{"compound": "Nb2MoSe2Te4", "space_group": "P3m1", "system": "P substituting for Se (site 1 of 2), 1 in 8", "method": "r²SCAN+rVV10", "remark": "doubtful: the cells may differ in a second way, such as a distortion that only some of them made, so their differences needn't come from the stated change", "density of states within about 0.4 eV of the Fermi level [states/eV per atom]": 0.602}
{"compound": "K2NaFeO3", "space_group": "Cmme", "method": "AM05", "calculated widest gap near the Fermi level [eV]": 1.555, "calculated gap between filled and empty levels [eV]": 1.555}